DFT results

When BaMg2Cu2 [I4/mmm] (+0.75% uniaxial strain along [001]) is calculated with PET-OMat-S (machine-learned potential), the average volume per atom is 23.9 A^3/atom.